r2SCAN+rVV10 run on organosilicate glass (SiCOH) in porous form (methyl:Si = 2:3, cell formula Si₂₇C₁₈O₄₅H₅₄), reaction Si-O + NH3 → Si-NH2 + H-O of one molecule with one Si-O bond, at one 1.62 Å bond picked as typical, with the attacked Si bonded to 3 O and 1 C, and the leaving O to 2 Si at an angle of 141° to the bond, in the product (remark: the glass is a bond-switching model) finished: Bader charge of the attacked Si = 3.11 e, Bader charge of the leaving O = -1.48 e, Bader charge of the molecule's N = -1.60 e, Bader charge of the transferred H = 0.63 e
r2SCAN+rVV10 run on amorphous hydrogenated silicon carbonitride (a-SiCN:H) containing 39 at.% hydrogen (Si₃₆N₂₂C₂₈H₅₄ model), reaction Si-H + CH3OH → Si-OCH3 + H2 of one molecule with one Si-H bond, at one 1.5 Å bond picked as typical, with the attacked Si bonded to 1 H, 1 N and 2 C, and the leaving H to 1 Si, at the transition state (remark: the glass is a bond-switching model) finished: Bader charge of the attacked Si = 2.82 e, Bader charge of the leaving H = -0.60 e, Bader charge of the molecule's O = -1.28 e, Bader charge of the transferred H = 0.54 e